First-principles data

crystal & space group & method & result \\
\hline
YSc$_{3}$Rh$_{4}$Te$_{4}$ & P$\bar{4}$3m & r2SCAN+rVV10 & density 7.56 g/cm³; energy above competing phases 12 meV/atom; cohesive energy 5.39 eV/atom \\
Ni$_{2}$InRuO$_{6}$ & R3 & r²SCAN & density 6.74 g/cm³; cohesive energy 4.80 eV/atom \\